Simulation summary

Crystal & Space group & Case & Theory & Remark & Average DOS within approximately ±0.2 eV of the Fermi level [states/eV per atom] \\
\hline
NiCu2Al & F-43m & (110) surface, 4.0 Å film & GGA-PBEsol & - & 0.499 \\
AuCuSn8 & C222 & (010) surface, 17.4 Å film & GGA-PBEsol & doubtful & 0.497 \\